Calculated properties

crystal, symmetry, system, theory, remark, result
one additional In atom in normal-density a-SiO2 (bond-switching model), -, Fermi level at the middle of the band gap, r²SCAN, not checked against measurements; the glass is a bond-switching model, q of the most stable charge state 1 e
silicon carbide, "P63mc, no. 186", "As_Si at the Si core of the basal-plane 30° Shockley partial dislocation, 4H polytype, Burgers vector 1/3⟨1-100⟩, line along ⟨11-20⟩, glide plane (0001), core structure: glide set, with its core atoms paired along the line, one defect per 12.3 Å of line", HSE06 on r2SCAN geometries, not checked against measurements, "equilibrium charge state q at the dislocation core for EF = E_VBM + Eg/2 1 e; lowest-formation-energy charge state in the bulk crystal, EF at midgap 1 e"
sodium interstitial in amorphous La2Si2O7, -, Fermi level at the middle of the band gap, r²SCAN, not checked against measurements; a learned potential made the glass, q of the most stable charge state 1 e
Si, Fd-3m, "interstitial Ta at the 30° Shockley partial, Burgers vector 1/6⟨112⟩, line along ⟨110⟩, glide plane (111), core structure: glide set, with its core atoms paired along the line, one defect per 15.4 Å of line", HSE06 on r2SCAN geometries, not checked against measurements, "equilibrium charge state q at the dislocation core for EF = E_VBM + Eg/2 1 e; lowest-formation-energy charge state in the bulk crystal, EF at midgap 0.00 e; core-site defect level (+1/0) above bulk Ev 0.63 eV; core-site defect level (0/-1) above bulk Ev 1.06 eV; ε(+2/+1) − E_VBM in the bulk 0.38 eV; ε(+1/0) − E_VBM in the bulk 0.55 eV"
an extra Mo atom in amorphous Ga2O3, -, Fermi level at mid-gap, r²SCAN, not checked against measurements; a learned potential made the glass; a higher charge may be more stable, q of the most stable charge state 4 e
extra Ba atom in fluorosilicate glass (SiOF) with 7% F, -, Fermi level at the middle of the band gap, PBEsol on r2SCAN geometries, not checked against measurements; the glass is a bond-switching model, q of the most stable charge state 2 e
sodium interstitial in amorphous MgAl2O4, -, Fermi level at the middle of the band gap, HSE06 on r2SCAN geometries, not checked against measurements; a learned potential made the glass, q of the most stable charge state 1 e
sodium interstitial in amorphous Si3N4, -, Fermi level at the middle of the band gap, PBEsol on r2SCAN geometries, not checked against measurements; a learned potential made the glass; the guest binds to a flaw of the glass in some cells, q of the most stable charge state 1 e
rubidium interstitial in amorphous Si3N4, -, Fermi level at the middle of the band gap, PBEsol on r2SCAN geometries, not checked against measurements; a learned potential made the glass; the guest binds to a flaw of the glass in some cells, q of the most stable charge state 1 e
sodium interstitial in amorphous Si2N2O, -, Fermi level at the middle of the band gap, r2SCAN+rVV10 on r2SCAN geometries, not checked against measurements; a learned potential made the glass; the guest binds to a flaw of the glass in some cells, q of the most stable charge state 1 e
sodium interstitial in amorphous Y2Si2O7, -, Fermi level at the middle of the band gap, PBEsol on r2SCAN geometries, not checked against measurements; a learned potential made the glass, q of the most stable charge state 1 e
interstitial Li in densified vitreous SiO2, -, Fermi level at the middle of the band gap, r²SCAN, not checked against measurements; the glass is a bond-switching model, q of the most stable charge state 1 e
an extra Na atom in amorphous Ga2O3, -, Fermi level at mid-gap, PBEsol on r2SCAN geometries, not checked against measurements; a learned potential made the glass, q of the most stable charge state 1 e
lithium interstitial in amorphous SrTiO3, -, Fermi level at the middle of the band gap, r2SCAN+rVV10 on r2SCAN geometries, not checked against measurements; a learned potential made the glass, q of the most stable charge state 1 e
added Sn atom in a-SiN:H (H content 20 at.%), -, Fermi level at the middle of the band gap, PBEsol on r2SCAN geometries, not checked against measurements; the glass is a bond-switching model; no lower charge was tried; the guest binds to a flaw of the glass in some cells, q of the most stable charge state 0.00 e
one Ga interstitial in carbon-doped oxide (SiCOH) with one in four bridges being CH2, -, Fermi level at the middle of the band gap, r²SCAN, not checked against measurements; the glass is a bond-switching model, q of the most stable charge state 1 e
an extra Bi atom in organosilicate glass (SiCOH) with CH2 as a quarter of its bridges, -, Fermi level at mid-gap, r2SCAN+rVV10 on r2SCAN geometries, not checked against measurements; the glass is a bond-switching model, q of the most stable charge state 0.00 e
"lanthanum interstitial in hydrogenated SiCN glass, 39 at.% hydrogen", -, Fermi level at the middle of the band gap, PBEsol on r2SCAN geometries, not checked against measurements; the glass is a bond-switching model, q of the most stable charge state 1 e
magnesium interstitial in amorphous InGaZnO4, -, Fermi level at the middle of the band gap, PBEsol on r2SCAN geometries, not checked against measurements; a learned potential made the glass, q of the most stable charge state 2 e
gallium arsenide, "F-43m, no. 216", "gallium vacancy in the core of the 30° Ga-core Shockley partial, Burgers vector 1/6⟨112⟩, line along ⟨110⟩, glide plane (111), core structure: glide set, with its core atoms paired along the line, one defect per 16.0 Å of line", HSE06 on r2SCAN geometries, not checked against measurements, "equilibrium charge state q at the dislocation core for EF = E_VBM + Eg/2 -1 e; lowest-formation-energy charge state in the bulk crystal, EF at midgap -2 e; ε(+3/+1) − E_VBM in the bulk 0.19 eV; ε(+1/-2) − E_VBM in the bulk 0.51 eV; ε(-2/-3) − E_VBM in the bulk 0.71 eV"
"an extra Al atom in hydrogenated amorphous silicon, with 10% H", -, Fermi level at mid-gap, r2SCAN+rVV10 on r2SCAN geometries, "not checked against measurements; a learned potential made the glass; the cell was lower at charge 0, which isn't counted", q of the most stable charge state 1 e
"added Na atom in organosilicate glass (SiCOH), methyl-to-silicon ratio 2:3", -, Fermi level at the middle of the band gap, HSE06 on r2SCAN geometries, not checked against measurements; the glass is a bond-switching model, q of the most stable charge state 1 e